Calculated properties

- CsRbCdZrO4 (I-4): optB88-vdW (remark: doubtful: the cell and its end members may not have kept one structure) energy of mixing ΔE_mix (reference states: Rb2CdZrO4 and Cs2CdZrO4, both in space group I-4) 14.61 meV per atom